Au2S4W (P-42m) (uniaxial strain ∥ [110]: +3%, transverse dimensions constant) was studied in DFT-LDA, where its computed minimum vertical band gap equals 0.947 eV.
Cr2O15Sr5V3 (P-3m1) was studied in DFT (r2SCAN), where its largest local magnetic moment (spin contribution) equals 2.660 Bohr magnetons.